DFT results

alpha-alumina (R3̄c), substitutional carbon impurity at the aluminum site paired with a substitutional magnesium impurity at the aluminum site (C_{Al}–Mg_{Al}), charge -1, spin 1/2, about C1 symmetry, nucleus: Al with 6 O at 1.76 to 2.08 Å, 2.9 Å from the atom with the most spin by r²SCAN on HSE06 geometries -> ²⁷Al quadrupolar coupling constant -7.43 MHz, Voronoi spin population of the atom 0.005 electrons
wurtzite AlN (P63mc), Hg on Al's site, charge +1, spin 1, about Cs symmetry, nucleus: Al with 4 N at 1.88 to 1.90 Å, 1.9 Å from the atom with the most spin, mean of 2 alike by PBEsol on HSE06 geometries -> ²⁷Al quadrupolar coupling constant 4.16 MHz, Voronoi spin population of the atom 0.001 electrons